Calculated properties

| Compound | Symmetry | Theory | Formation energy [eV atom⁻¹] |
|---|---|---|---|
| Mg7BiAg16O32 | I-4 | r2SCAN meta-GGA | -0.82 |
| Mg17Ra2 | R-3m | r2SCAN meta-GGA | -0.04 |